Simulation summary

| compound | space group | case | method | remark | result |
|---|---|---|---|---|---|
| bixbyite In2O3 | Ia-3 | Ca on In's site, on the In site with 6 O neighbours at a mean 2.18 Å, net spin 1 μB at charge 0 and 0 μB at charge -1 | HISS | the same atoms are lower as another defect; from an extrapolated curve; such values missed their lab check | relaxation energy (charge 0, from the geometry of charge -1) 1.16 eV; Huang Rhys factor (charge 0, from the geometry of charge -1) 40 |
| hexagonal La2O3 | - | C_{La}, net spin moment: 0 μB for charge -1, 1 μB for charge -2, metastable defect configuration for charge -1 | DD-r2SCAN | it has rearranged away from the named sites; one charge is never the lowest (negative U); the same atoms are lower as another defect; such values missed their lab check | relaxation energy (charge -1, from the geometry of charge -2) 1.44 eV; Huang Rhys factor (charge -1, from the geometry of charge -2) 43; effective phonon energy (charge -1, along the -1/-2 configuration coordinate) 30 meV; relaxation energy (charge -2, from the geometry of charge -1) 1.22 eV; Huang Rhys factor (charge -2, from the geometry of charge -1) 34; effective phonon energy (charge -2, along the -1/-2 configuration coordinate) 31 meV |